Formula  Symmetry  System  Theory  Result  experimental value
CuMgOF2  P2/m, #10  -  r²SCAN  energy of formation -2.57 eV/atom  -
Eu3Cu2Se4  C2/m, #12  -  r²SCAN  largest atomic moment 6.89 μB; magnetisation 1.15 T; size of the spin polarisation at Fermi level 100 %; lead of parallel spins over the best other order 6 meV per magnetic atom  -
YMn3O5  P3m1, #156  -  r²SCAN  density 4.83 g/cm³; cohesive energy 5.61 eV/atom  -
TlAuS2  P2/c, #13  non-spin-polarized  r²SCAN  volume 26.8 Å³/atom  -
SnBi  P-3m1  -  r2SCAN+rVV10  net moment 0.00 μB/atom  -
LiMnMoO4F  Cc  -  r²SCAN  largest altermagnetic splitting 0.30 eV; mean altermagnetic splitting 0.079 eV; lead of the best altermagnetic order over the best other 1.0 meV per magnetic atom  -
YbSiBr6  R-3, #148  -  r2SCAN+rVV10  energy of formation -1.18 eV/atom  -
SiSb4  P-3m1  -  r2SCAN+rVV10  energy of formation 0.06 eV/atom  -
SrCO3  P63/mmc  -  r²SCAN  bulk modulus 68 GPa  SrCO3 (strontianite (aragonite type), Pnma): bulk modulus = 59 GPa (single crystal, 298 K, adiabatic, from single-crystal stiffnesses, Brillouin spectroscopy)
LaYNi2Te5  P21/m, #11  -  r2SCAN+rVV10  energy of formation -1.02 eV/atom  -
MnAl4  Im-3m  -  r²SCAN  density 3.03 g/cm³; energy above competing phases 174 meV/atom; cohesive energy 3.53 eV/atom; states at Fermi level 0.28 per eV per atom  MnAl4 (phase not stated): density = 3.624 g/cm³ (X-ray)
MgAlVO4  Imma  (103) surface  r²SCAN  surface energy 1.77 J/m2  -